First-principles data

Calculations on Co2Pt2PdNi (P4mm) (-1.5% biaxial strain in the (001) plane) with DFT-PBEsol yield a lattice constant a of 2.619 Å, a c of 11.06 Å, a mass per unit volume of 14.74 g cm⁻³, an average nearest-neighbour interatomic distance of 2.603 Å, a distance from palladium to the closest atom in its first coordination shell of 2.594 Å and a maximum distance from Pd to its first-shell neighbors of 2.620 Å. Calculations on La2RhPt3Sn4 intermetallic (#115) (external pressure of 6 GPa) with DFT-r2SCAN yield a lattice constant a of 4.483 Å, a c of 10.71 Å, a mass per unit volume of 11.12 g cm⁻³, an average nearest-neighbour interatomic distance of 2.769 Å, a distance from rhodium to the closest atom in its first coordination shell of 2.621 Å and a maximum distance from Rh to its first-shell neighbors of 2.621 Å.